compound & method & remark & dissociation energy (T = 0 K) [eV] \\
\hline
gas-phase dissociation Mg(OH)(OiPr)⁺ → Mg(OiPr) + OH⁺ & ωB97M-V//ωB97X-D3(BJ) & not checked against measurements & 8.75 \\